crystal; case; functional; remark; result
V_O near the a-SiO2/a-InGaZnO4 interface, model 2; depth in a-InGaZnO4 = 0.5 Å, relative to interface 2; HISS; "one site in one model; one charge is only metastable; the glass itself may hold the carrier; the defect moves or rebonds away from this site; a lower structure may be missing; the same calculation in HSE06 missed its lab check"; +2/0 trap level above the valence band edge of amorphous InGaZnO4 3.67 eV
interstitial H atom in the vicinity of the a-Al2O3/a-InGaZnO4 interface; host a-InGaZnO4, depth from interface 1: 1.7 Å, bonded neighbors: 1 O at q = +1, 1 Ga and 1 In at q = -1; r²SCAN; "one site in one model; one charge is only metastable; its depth differs with its charge; the same calculation in HSE06 missed its lab check"; +1/-1 trap level above the valence band edge of amorphous InGaZnO4 2.80 eV